Calculated properties

According to PBEsol, titanium tantalum germanide (Ti2TaGe2) in P4/mbm (remark: without LO-TO splitting) has a top zone-centre optical mode of 336 cm⁻¹.
According to HSE06, the (10-10) surface of TaIrRh in P63/mmc (15.2 Å film) has a mean density of states in a window of roughly ±0.2 eV centred on EF of 0.463 states/eV per atom.